DFT results

[TPSSh] Be1 Cd5 Se4 Te2 (space group P3m1, #156): calculated direct band gap = 0.925 eV
[B1WC] C26H16O2 (space group P21/c, #14), (010) plane strained biaxially by +3%: calculated direct band gap = 2.726 eV
[DD-RSH-CAM+SOC] Pb2ZrO2Se2 (space group I4/mmm): calculated direct band gap = 1.600 eV
[HISS] ZnGaSnSb3 (space group Imm2) (remark: doubtful): calculated direct band gap = 0.568 eV
[HSE06@PBE] SnS2, sheet, -1.2% biaxial strain in its plane: calculated direct band gap = 2.725 eV
[r2SCAN] orthorhombic cesium lead tribromide (space group Pnma, #62): calculated direct band gap = 3.394 eV
[TPSS] Hf1 O9 Pb3 Ti2 (space group P4/mmm, #123), external pressure of 1.5 GPa: calculated direct band gap = 1.654 eV
[PBE0] Na6AsPS8 (space group Pm), +2% uniaxial strain along [001]: calculated direct band gap = 4.143 eV
[r2SCAN] Cs2 Na1 O4 Sb1 (space group I-4, #82): calculated direct band gap = 3.575 eV
[HSE06] magnesium orthogermanate (space group I-42d, #122), +3% biaxial strain parallel to (001), zero out-of-plane strain: calculated direct band gap = 4.834 eV, ΔE vs. the undeformed cell = 15.44 meV atom⁻¹, mean in-plane stress σ_∥ (positive = tensile) = 6.817 GPa; vs measured: Mg2GeO4 (spinel, Fd-3m): optical gap = 5.1 eV (film, spectroscopic ellipsometry)
[HSE06] Cr1 O12 W3 (space group Cm, #8): calculated direct band gap = 2.296 eV
[HSE06] Y2SiCrO8 (space group I-4), at 4 GPa: calculated direct band gap = 2.129 eV, median photon energy of the optical transitions = 7.372 eV
[PBEsol] Al3 Cu1 P2 Se2 (space group P-4m2, #115): calculated direct band gap = 0.900 eV
[HSE06] CdHfN2 (space group P3m1): calculated direct band gap = 2.202 eV, shear modulus (VRH average) = 68.97 GPa, Hill-averaged Young's modulus = 183.7 GPa, elastic constant C11 = 333.8 GPa, elastic constant C12 = 117.1 GPa, elastic constant C13 = 94.30 GPa
[r2SCANh] CuYS2 (space group P-4m2): calculated direct band gap = 2.706 eV, median photon energy of the optical transitions = 6.195 eV
[N12] CSi5 (space group R32), +1% biaxial strain in the (0001) plane (remark: doubtful: the gap is so narrow that the bands may be crossed or inverted): calculated direct band gap = 0.988 eV
[MN12-SX] Cs1 I3 Li2 (space group P-4m2, #115): calculated direct band gap = 4.626 eV
[PBEsol] Mg2 S1 Te6 Zn5 (space group Cm, #8): calculated direct band gap = 1.105 eV
[HSEsol] Cs1 Na2 P1 (space group Fm-3m, #225): calculated direct band gap = 1.689 eV, directional harmonic mean hole mass ⟨1/m_h*⟩⁻¹ = 0.332 m_0
[DD-r2SCANH] C6H10INO2 (space group P-1, #2), external pressure of 8 GPa: calculated direct band gap = 6.206 eV
[TASK] Cd3 Mg2 S4 Se1 (space group I-4m2, #119), constrained to the Mg2Zn3S4Se lattice: calculated direct band gap = 3.713 eV
[HSEsol] Mg2 Pb2 Se1 Te3 (space group P-4m2, #115): calculated direct band gap = 1.521 eV, directional harmonic mean hole mass ⟨1/m_h*⟩⁻¹ = 0.619 m_0
[DD-RSH-CAM] ilmenite-type ZnTiO3 (space group R-3), -1% uniaxial strain along [0001]: calculated direct band gap = 6.024 eV; vs measured: unstrained ZnTiO3 (R-3): band gap = 3.1 eV
[revM06] Au1 Cd2 In1 S4 (space group I-42m, #121): calculated direct band gap = 2.538 eV